Simulation summary

4H-SiC in P63mc, Ga on Si's site next to O on C's site, 4H polytype, charge 0, spin 1/2, on the hexagonal site of Si and the quasi-cubic site of C, about C1 symmetry, nucleus: Si with 4 C at 1.88 to 1.90 Å, 2.88 Å from the atom with the most spin by DD-PBE0 on HSE06 geometries → net spin on the atom (in its Voronoi cell) 0.036 electrons
monoclinic HfO₂, complex of a Sn-on-Hf substitution and an In-on-Hf substitution, charge 0, spin 1/2, about C1 symmetry, nucleus: Hf with 7 O at 2.03 to 2.21 Å, 2.14 Å from the atom with the most spin by PBEsol on HSE06 geometries (remark: a lower, rearranged state exists) → net spin on the atom (in its Voronoi cell) -0.010 electrons
monoclinic ZrO2 in P21/c, Cl on O's site next to Sc on Zr's site, charge -1, spin 1/2, on the O site with 3 Zr at a mean 2.09 Å, about C1 symmetry, nucleus: Zr with 7 O at 2.05 to 2.30 Å, 3.29 Å from the atom with the most spin by r2SCAN on HSE06 geometries → net spin on the atom (in its Voronoi cell) 0.028 electrons
diamond cubic Si in Fd3̄m, complex of a substitutional Te impurity and a substitutional Ge impurity, charge +1, spin 1/2, about C3v symmetry, nucleus: Si with 4 Si at 2.35 to 2.36 Å, 5.73 Å from the atom with the most spin, mean of 3 alike by HSE06 (remark: probably depends on the cell's size; sensitive to the k-mesh) → net spin on the atom (in its Voronoi cell) 0.005 electrons, net s spin on the atom (in its PAW sphere) 0.002 electrons, net p spin on the atom (in its PAW sphere) 0.001 electrons
hexagonal La₂O₃, Y-on-La substitution, charge +1, spin 1/2, about C1 symmetry, nucleus: La with 7 O at 2.30 to 2.85 Å, 2.85 Å from the atom with the most spin by DD-PBE0 on HSE06 geometries → net spin on the atom (in its Voronoi cell) 0.002 electrons
quartz (SiO₂) in P3₂21, complex of a K interstitial defect and a Ga-on-Si substitution, charge +1, spin 1/2, about C1 symmetry, nucleus: Si with 4 O at 1.59 to 1.69 Å, 1.69 Å from the atom with the most spin by r2SCAN on HSE06 geometries (remark: HSE06, which gave the structure, may spread the hole too far) → net spin on the atom (in its Voronoi cell) -0.010 electrons
beta-Si3N4 in P63/m, P on Si's site next to Ti on Si's site, charge -2, spin 1/2, about C1 symmetry, nucleus: Ti with 4 N at 1.93 to 1.99 Å, part of the defect and with the most spin by r2SCAN on HSE06 geometries → net spin on the atom (in its Voronoi cell) 0.802 electrons